DFT results

Compound, Space group, Case, Method, Heat of solution of Fe [eV], Heat of solution of Fe at saturation [eV], Change of volume by one atom of Fe [Å³]
HfTa5C6, C2/m, dilute Fe solute, r2SCAN meta-GGA, 1.52, 1.52, -3.6
WMo intermetallic, #227, dilute limit of Fe doping, r2SCAN meta-GGA, 0.67, 0.67, -2.8
Hf6C5N, #12, dilute limit of Fe doping, r2SCAN meta-GGA, 2.72, 2.72, -2.5
titanium tantalum carbide (Ti2TaC2), #15, dilute limit of Fe doping, r2SCAN meta-GGA, 1.80, 1.98, -4.3
titanium silicide (Ti5Si4), #92, dilute limit of Fe doping, r2SCAN meta-GGA, 0.10, 0.45, -5.9
Ta5Au, Cmmm, dilute Fe solute, r2SCAN meta-GGA, -0.08, 0.09, -4.9
Hf2N, P42/mnm, dilute Fe solute, r2SCAN meta-GGA, 2.05, 2.37, 13.1
hafnium nitride (Hf3N), #167, dilute limit of Fe doping, r2SCAN meta-GGA, 1.33, 1.69, 11.0